When a Hf dopant on a Ga site paired with a Ga monovacancy in β-Ga2O3 (at Ga sites with 4 O neighbors (average 1.84 Å) and 4 O neighbors (average 1.84 Å), spin moment 2 μB in the +2 charge state and 1 μB in the +1 charge state) is calculated with r2SCAN + one-dimensional multiphonon theory with HSE06 coupling (remark: the spin is unsure; one charge is never the lowest (negative U); the pair isn't bound at some charges; one vibration describes it poorly; the host also self-traps holes; other routes probably dominate; the repulsion is overstated; such values missed their lab check badly, and real capture can be far faster), the direct multiphonon capture cross-section at 300 K (hole capture at charge +1) is 1.7e-23 cm². We ran r²SCAN on a S dopant on an O site paired with an interstitial Cu atom in monoclinic HfO2 (q = +1, 3-fold coordinated O site, host O–Hf bond lengths 2.04–2.14 Å) and found that its Bader charge of O (one atom 2.8 Å from the defect's centre, the lower in value of 2 sorts there) is -1.36 e, its Bader charge of O (one atom 2.8 Å from the defect's centre, the higher in value of 2 sorts there) is -1.30 e, its Bader charge of O (one atom 3.0 Å from the defect's centre) is -1.30 e, its Bader charge of O (one atom 3.4 Å from the defect's centre) is -1.29 e, its Bader charge of O (one atom 3.5 Å from the defect's centre) is -1.35 e and its Bader charge of O (one atom 3.6 Å from the defect's centre) is -1.30 e. We ran GGA-PBEsol on diffusion of the pair of substitutional S and a vacancy on Al sites along the coincidence interface of Al3Sc(111) with Ti-terminated TiN(111) (1:4 heterointerface supercell, azimuthal angle 0°, misfit strain of -3.4% and -3.4% accommodated in TiN) (remark: the same calculation in r2SCAN missed its lab check; an idealized interface) and found that its migration barrier (along [10-1]) is 1.38 eV, its migration barrier (along [-12-1]) is 1.38 eV, its migration barrier in the easiest direction minus the bulk's is 0.03 eV and its migration barrier in the easiest direction minus the bulk's, plus the segregation energy is -0.43 eV. When a Mo dopant on an In site paired with a N dopant on an O site in bixbyite In2O3 (charge +1, spin 1/2, on the In site with 6 O at a mean 2.19 Å, about C1 symmetry, nucleus: In with 6 O at 2.17 to 2.25 Å, 3.44 Å from the atom with the most spin) is calculated with r2SCAN on HSE06 geometries (remark: the isotropic part lacks core polarization), the isotropic ¹¹⁵In hyperfine coupling a is 56.1 MHz and the axial ¹¹⁵In hyperfine coupling b (A∥ = a + 2b) is 0.97 MHz. We ran LAK on r2SCAN geometries on an O atom (bonded to 3 In; 2.82 Å from the defect) at an O vacancy (charge 0; the missing O was bonded to 2 In and 1 Ga; nearest metals In at 1.7 Å, Ga at 1.9 Å, In at 2.4 Å, In at 3.4 Å and In at 3.4 Å) in a-InGaO (In:Ga = 2:1) (remark: such values missed their lab check; a learned potential made the glass; it may ionize in a larger cell) and found that its quadrupole coupling C_Q of ¹⁷O is 4.59 MHz. We ran HSE06 ΔSCF on r2SCAN+rVV10 geometries on an Al atom (bonded to 3 C, and to N of the surface) of intact adsorbed AlMe3 on AlN(10-10), with one NH2 on each top Al and one H on each top N (coverage 1.08 per nm²) (remark: not checked against measurements) and found that its core-level Al 2p3/2 binding-energy shift (relative to Al bonded to 3 C in gaseous AlMe3) is -3.13 eV. When Si on Al's site next to Si on Al's site in zinc-blende AlAs (F-43m) (in its lowest form at each charge) is calculated with r²SCAN (remark: not checked against measurements), the lowest principal value of the elastic dipole (positive if it expands the crystal) (charge 0) is -4.6 eV, the middle principal value of the elastic dipole (positive if it expands the crystal) (charge 0) is -4.5 eV and the highest principal value of the elastic dipole (positive if it expands the crystal) (charge 0) is 1.9 eV. We ran r2SCAN+rVV10//rev-vdW-DF2 on the CHNC/Pt(111) adsorption system (remark: the same calculation in rev-vdW-DF2 missed its lab check) and found that its formation energy (against CH4(g), NH3(g) and H2(g)) is 3.87 eV. When the wet-etch step in which HF, with H3O⁺ present, breaks the Si-Si bond of Si(OH)F-Si on an edge of a ten-atom silicon cluster terminated by H (cluster model of the (100) Si face), in aqueous solution (extra explicit H2O: 3, etchant: 1 mol/L, preassociated, mechanism: associative) is calculated with PBE0-D3(BJ)/SMD//B3LYP-D4 (remark: this method missed its lab check; in ωB97M-V/SMD it lies below a neighboring minimum, so is no barrier from that side), the Gibbs energy of the third transition state relative to the separated reactants (2 H transfers, 25 °C) is 71.4 kJ/mol. We ran B3LYP-D4/C-PCM on the Si-O bond-breaking step in wet etching of low-k SiCOH (modeled by the Si(CH3)(OH)2-OSiH3 cluster) by aqueous HF2⁻ (4 additional explicit water molecules, 1 M etchant, associative mechanism) (remark: this method missed its lab check) and found that its Gibbs energy rise at 25 °C (between the two points that set ωB97M-V's barrier) is 64.3 kJ/mol. When gaseous V(N(CH3)2)3(SiH3) is calculated with ωB97X-D3(BJ), the dipole moment is 3.30 D. When a Ni dopant on a Ti site in anatase (TiO2) (charge +2, spin 1, about C2 symmetry, nucleus: O with 3 Ti at 1.91 to 2.00 Å, 2.72 Å from the atom with the most spin, mean of 2 alike) is calculated with r2SCAN on HSE06 geometries (remark: a lower, rearranged state exists; in a test radical the isotropic part was over 25% off the all-electron value), the isotropic ¹⁷O hyperfine coupling a is -4.96 MHz and the axial ¹⁷O hyperfine coupling b (A∥ = a + 2b) is -3.94 MHz. We ran HSE06 on r2SCAN geometries on an O atom (neighbours Zn at 1.84 Å (which has 4 O), Ga at 1.87 Å (4 O), In at 2.16 Å (6 O); 2.16 Å from the defect) at an O vacancy (charge +2; the missing O was bonded to 1 In, 1 Ga and 1 Zn; nearest metals In at 2.1 Å, Ga at 2.1 Å, Zn at 2.4 Å, In at 3.2 Å and Ga at 3.3 Å) in amorphous 3:1:1 indium-gallium-zinc oxide (remark: such values missed their lab check; a learned potential made the glass) and found that its quadrupole coupling C_Q of ¹⁷O is 4.13 MHz and its field-gradient asymmetry η is 0.69. When the reaction Ni(CH2CHCH2)(Cp)* → Ni(Cp)* + CH2CHCH2* on Al-terminated NiAl(100) is calculated with optB88-vdW//rev-vdW-DF2 (remark: the same calculation in rev-vdW-DF2 missed its lab check; the saddle has no imaginary mode on a rigid slab; the barrier may be too low, as DFT didn't follow the whole path), the activation barrier from the adsorbed reactant is 0.11 eV and the energy of the transition state relative to the gas-phase reactant is -3.67 eV. We ran LDA on r2SCAN+rVV10 geometries on a Pca2_1 ZrO2 (111) slab in vacuum (6 cation layers) (silicon substituted for zirconium in the surface cation layer on the positive polar side, 1 per 92 Å² (1×2) cell, each cell with 2 OH⁻ added on the positive side and 2 H⁺ on the negative, polar axis along c) (remark: the same calculation in r2SCAN+rVV10 missed its lab check; includes a lasting rearrangement of the host) and found that its segregation energy from the film's middle (negative if favorable) is -1.815 eV per Si. We ran r2SCAN molecular dynamics on a recoiling In atom in InGaAs2 (CuAu-ordered zinc blende structure, bonded to 4 As, 144-atom cell at 0 K, kicked about 3° off [111], 2° from pointing at a bonded neighbour, on a line that passes 0.1 Å from the As atom 2.6 Å ahead) (remark: not checked against measurements; from the kinematics of one head-on collision with a free atom) and found that its minimum Xe ion energy to give the threshold recoil (for any lasting damage) is 10.4 eV and its minimum electron energy to give the threshold recoil (for any lasting damage) is 393 keV. We ran BEEF-vdW on rev-vdW-DF2 geometries on an ordered monolayer of the carboxylic acid C13H23F3O2 (R-COOH → RCOO* + ½ H2, R = 12,12,12-trifluorododecyl) on clean Ta(110) single-crystal surface (2-molecule cell, 3.72 molecules/nm²) (remark: not checked against measurements; a carboxylate has bent over, and binds through its carbon too) and found that its reaction energy per molecule (from the uncoated surface and the gas, negative if favourable) is -3.80 eV. We ran HSE06 on r2SCAN+rVV10 geometries on Al0.75Sc0.25N in the wurtzite structure with 4.17% C and 4.17% O anion substitution (zero stress, single Al36Sc12C2N44O2 SQS, lowest-energy unconstrained switching path found, 48 f.u. reversed) and found that its calculated band gap (at the transition state) is 3.70 eV. When a Zn atom (bonded to 5 O at 1.97 to 2.19 Å) in a-InZnO (In:Zn = 2:1) (no defects, quench #5) is calculated with r2SCAN with semicore states (remark: such values missed their lab check; a learned potential made the glass; the sign means little, as η is near 1), the quadrupole coupling C_Q of ⁶⁷Zn is 15.0 MHz. When the aqueous conversion of [La(C2O4)2(H2O)4]⁻ (dodecahedral, singlet, ligand bound by 4 carboxyl O) to [La(C2O4)2(H2O)5]⁻ (square antiprismatic, singlet, ligand bound by 3 carboxyl O) (balanced by liquid water; ligand, in any protonation state: oxalate) is calculated with LC-ωPBE-D3(BJ)/SMD//B3LYP-D4 with no outer waters (remark: not checked against measurements), the standard Gibbs energy change at 25 °C is 21.8 kJ/mol. We ran ωB97M-V/C-PCM//B3LYP-D4 on Si–Si bond oxidation in SiF3-SiH3 (Si cluster model) by aqueous ClO⁻ (+3 explicit H₂O, c(etchant) = 1 mol/L, stepwise oxidation, alternative to the most favorable path found) (remark: this method missed its lab check; rough, as a constrained structure stands in for a saddle; only the oxidant's O transfer was searched, and its Cl transfer may be much faster) and found that its Gibbs energy barrier at 25 °C (largest rise from the reactants or any minimum reached first) is 63.7 kJ/mol. We ran r²SCAN on KTaO3 (Pm-3m) (cubic perovskite phase, pure shear stress on the (110) plane in the [1-10] direction) (remark: past the first instability in r2SCAN) and found that its shortest Ta-O distance (among the unstrained crystal's neighbours, at the highest stress) is 1.85 Å, its longest Ta-O distance (among the unstrained crystal's neighbours, at the highest stress) is 2.38 Å, its shortest K-O distance (among the unstrained crystal's neighbours, at the highest stress) is 2.71 Å and its longest K-O distance (among the unstrained crystal's neighbours, at the highest stress) is 3.20 Å. We ran PBEsol on HSE06 geometries on a Ge dopant on an Y site paired with a Hf dopant on an Y site in cubic Y2O3 (charge -1, spin 1/2, on the Y site with 6 O at a mean 2.28 Å and the Y site with 6 O at a mean 2.28 Å, about C1 symmetry, nucleus: Y with 6 O at 2.27 to 2.33 Å, 3.3 Å from the atom with the most spin) (remark: the isotropic part lacks core polarization) and found that its isotropic ⁸⁹Y hyperfine coupling a is -3.02 MHz and its axial ⁸⁹Y hyperfine coupling b (A∥ = a + 2b) is -0.82 MHz. We ran r2SCAN+rVV10//rev-vdW-DF2 on the elementary step CH2C(O)O* + O* → CHC(O)O* + OH* on Ir(100) (remark: the same calculation in rev-vdW-DF2 missed its lab check) and found that its activation barrier from the separately adsorbed reactants is 1.24 eV. We ran ωB97X-D3(BJ) on the reactant complex of the gas-phase ligand exchange AlH(CH3CH(CH3)O)(CH3) + AlH3 → AlH2(CH3CH(CH3)O) + AlH2(CH3) (singlet spin state) and found that its Al-C distance (bond that the reaction breaks) is 1.95 Å, its Al-C Mayer bond order (bond that the reaction breaks) is 1.11, its Al-H distance (bond that the reaction breaks) is 1.74 Å, its Al-H Mayer bond order (bond that the reaction breaks) is 0.49, its Al-H distance (bond that the reaction forms) is 1.76 Å and its Al-H Mayer bond order (bond that the reaction forms) is 0.45. We ran HSE on Si on Hf's site next to W on Hf's site in HfZrO4 (Pc) (an ordered alloy, in its lowest form at each charge) (remark: the supercell may bias an open shell's anisotropy; it may have changed its form; not checked against measurements) and found that its change in formation energy at -2% biaxial strain in the (001) plane (charge 0) is -179 meV and its change in formation energy at +2% biaxial strain in the (001) plane (charge 0) is -301 meV. When the reaction Ta(cyclo[CCHCHCHCH])(CO)4* → Ta(CO)4* + cyclo[CCHCHCHCH]* on N-terminated ε-TaN(10-11) is calculated with optB88-vdW//rev-vdW-DF2 (remark: the same calculation in rev-vdW-DF2 missed its lab check; an adsorbate's ring lies on the surface, and has nearly left its metal), the activation barrier from the adsorbed reactant is 0.52 eV. When Se on O's site in Zn2SnO4 (P4122) (on the 8d site with 3 Zn + 1 Sn neighbours at a mean 2.04 Å) is calculated with r²SCAN, the unpaired electrons (charge +4) is 0.0, the unpaired electrons (charge +2) is 0.0, the unpaired electrons (charge +1) is 1, the unpaired electrons (charge 0) is 0.0 and the local moment on the Se atom (charge +1, in its PAW sphere) is 0.38 μB. When P on Si's site near the interface of nitrided SiO2 on the polar faces of 4H-SiC (3.3 Å into the 4H-SiC from interface 1, the Si face, (0001), of 4H-SiC against nitrided SiO2) is calculated with TASK (remark: one site in one model; the same calculation in HSE06 missed its lab check), the transition level above valence band of 4H-SiC (+1/-1) is 2.75 eV. When the reaction Co(tmeda)* → Co(CH3N(CH3)CH2CHN(CH3)CH3)* + H* on Co/Si-terminated CoSi2(110) (tmeda: tetramethylethylenediamine) is calculated with optB88-vdW//rev-vdW-DF2 (remark: the same calculation in rev-vdW-DF2 missed its lab check), the activation barrier from the adsorbed reactant is 0.84 eV. When the reaction cyclo[C(CCHO)CCHCHCH]* → cyclo[C(CCH)CCHCHCH]* + O* on Rh(211) precovered with 15.0 O per nm² (1.07 nm² cell) is calculated with optB88-vdW//rev-vdW-DF2 (remark: not checked against measurements; the surface itself rearranges; the layer rearranges into a higher form than its reference, and a lower one may exist; the search may have missed a lower arrangement of the layer), the reaction energy (each species adsorbed separately) is 1.67 eV. We ran r2SCAN+rVV10 on the reaction Si-O + H2 → Si-H + H-O of one molecule with one Si-O bond in amorphous Al2SiO5 network (one 1.57 Å Si–O bond chosen for a low transition state, attacked Si bonded to 4 O, leaving O bonded to 1 Si and 1 Al at 121° to the bond, with the molecule alongside before reaction) (remark: a learned potential made the glass) and found that its distance from the attacked Si to the leaving O is 1.58 Å, its distance from the attacked Si to the molecule's attacking H is 3.12 Å, its distance from the molecule's attacking H to the transferred H is 0.74 Å and its distance from the leaving O to the transferred H is 2.24 Å.